Calculated properties

Q: What does Boltzmann equation in PET-MAD, on a structure that the potential relaxed and DFT didn't give for Cu$_{2}$MoO$_{4}$ (P2/c) (temperature: 300)?
A: The mean lattice thermal conductivity at 300 K by the Boltzmann equation in a learned potential is 2.92 W/(m K), the lattice thermal conductivity in its best direction at 300 K by the Boltzmann equation in a learned potential is 6.21 W/(m K), the lattice thermal conductivity in its worst direction at 300 K by the Boltzmann equation in a learned potential is 0.72 W/(m K), the ratio of the best direction's lattice thermal conductivity to the worst's at 300 K by the Boltzmann equation in a learned potential is 8.65, the mean lattice thermal conductivity with one isotope of each element at 300 K by the Boltzmann equation in a learned potential is 2.94 W/(m K) and the mean width of the phonons, as a share of their frequency, at 300 K by the Boltzmann equation in a learned potential is 4.85 %.

Q: What does r²SCAN, from the Fermi surface give for ScZrN2 (P4/mmm)?
A: The mean plasma frequency is 6.53 eV.